DFT results

rubidium cerium bismuth selenide (Rb3Ce2BiSe6) (C2/m, monoclinic)
functional: r2SCAN+rVV10
elastic constant (C11): 69.9 GPa
elastic constant (C12): 21.1 GPa
elastic constant (C13): 24.2 GPa
elastic constant (C22): 69.9 GPa
elastic constant (C23): 24.2 GPa
elastic constant (C33): 57.6 GPa